When Mg<sub>15</sub>AlTe<sub>16</sub> (No. 12) is calculated with DFT (r2SCAN), the computed energy gap is 2.64 eV. When Zr7Ni8Sn4Sb4 (I-4m2) is calculated with hybrid DFT (HSE06), the computed energy gap is 0.72 eV. When SbI<sub>3</sub>Br<sub>2</sub>Cl<sub>6</sub> (No. 2) is calculated with DD-r2SCANH with spin-orbit coupling, the computed energy gap is 2.94 eV. We ran HSEsol on Pb<sub>7</sub>PdAl<sub>16</sub>Se<sub>16</sub>S<sub>16</sub> (No. 5) and found that its computed energy gap is 2.08 eV. We ran DD-r2SCANH with spin-orbit coupling on Mg<sub>3</sub>SeS<sub>2</sub> (No. 71) and found that its computed energy gap is 4.02 eV. When RbAgF<sub>4</sub> (No. 140) is calculated with hybrid DFT (HSE06), the computed energy gap is 3.93 eV. We ran hybrid DFT (HSE06) on cesium monosilicide (CsSi) (No. 15) and found that its computed energy gap is 2.12 eV. When ScSnS<sub>2</sub>Br (No. 62) is calculated with hybrid DFT (HSE06), the computed energy gap is 2.49 eV. We ran r2SCAN+rVV10 on Li2GeSe3 (Cmc21) and found that its computed energy gap is 1.93 eV. When Na12Nb4O15(O2) (Cm) is calculated with hybrid DFT (HSE06), the computed energy gap is 5.01 eV. When Mg<sub>3</sub>AgB<sub>4</sub> (No. 187) is calculated with DFT (r2SCAN), the computed energy gap is 0.00 eV. We ran DD-RSH-CAM with spin-orbit coupling on Ca2SnO4 (Pbam) and found that its computed energy gap is 5.85 eV. As measured, it has a band gap of 5.05 eV. When BeCN<sub>2</sub> (No. 98) is calculated with DFT (r2SCAN), the computed energy gap is 3.32 eV. When Lu2TaAlC2 (P63/mmc) is calculated with DFT (r2SCAN), the computed energy gap is 0.00 eV. When Ba8La6H32Se (R-3) is calculated with hybrid DFT (HSE06), the computed energy gap is 3.40 eV. We ran HSE06+D3 on Cs2LiAgTe2 (P-4m2) and found that its computed energy gap is 2.12 eV. We ran hybrid DFT (HSE06) on Pb4Ho3LuO14 (R-3m) (remark: 4f levels left out) and found that its computed energy gap is 2.24 eV. When Mg<sub>3</sub>Al (No. 221) is calculated with DFT (r2SCAN), the computed energy gap is 0.00 eV. When Ta<sub>2</sub>FeRu<sub>3</sub>Al<sub>2</sub> (No. 115) is calculated with hybrid DFT (HSE06), the computed energy gap is 0.77 eV. When In<sub>6</sub>AsP<sub>5</sub> (No. 156) is calculated with HSE06 with spin-orbit coupling, the computed energy gap is 1.06 eV. When Ba<sub>4</sub>TcO<sub>6</sub> (No. 139) is calculated with hybrid DFT (HSE06), the computed energy gap is 2.73 eV. When Tl3PO4 (P63) is calculated with DD-RSH-CAM with spin-orbit coupling, the computed energy gap is 3.66 eV. When Li<sub>2</sub>PbGeS<sub>4</sub> (No. 121) is calculated with DD-r2SCANH with spin-orbit coupling, the computed energy gap is 2.48 eV. In experiments on it, the band gap is 2.41 eV (tetragonal). When SrCdGe (No. 62) is calculated with HSE06 with spin-orbit coupling, the computed energy gap is 0.00 eV. We ran hybrid DFT (HSE06) on BaSrSiO<sub>4</sub> (No. 19) and found that its computed energy gap is 6.62 eV. We ran DFT (r2SCAN) on Ga<sub>2</sub>TaSbO<sub>8</sub> (No. 13) and found that its computed energy gap is 3.60 eV. When CsB2C4N (Amm2) is calculated with r2SCAN+rVV10, the computed energy gap is 0.49 eV. When Sr<sub>3</sub>MgHfN<sub>4</sub> (No. 52) is calculated with r2SCAN+rVV10, the computed energy gap is 2.06 eV. When hexagonal gadolinium indate is calculated with hybrid DFT (HSE06), the computed energy gap is 3.44 eV. We ran DD-r2SCANH with spin-orbit coupling on LiSr<sub>3</sub>AlSb<sub>2</sub>Se<sub>2</sub> (No. 14) and found that its computed energy gap is 1.70 eV. We ran hybrid DFT (HSE06) on LiYH4 (P2/c) and found that its computed energy gap is 2.53 eV. When ordered AcGa<sub>0.5</sub>Al<sub>0.5</sub>O<sub>3</sub> (No. 225) (start: r²SCAN) is calculated with GW (G₀W₀@r2SCAN), the computed energy gap is 6.10 eV.